{"formula": "Ni2Pd2Au3In2", "sg": "P-1", "case": "P-1 order with 43% unlike pairs", "xc": "r2SCAN", "atomic volume [Å^3/atom]": 15.9}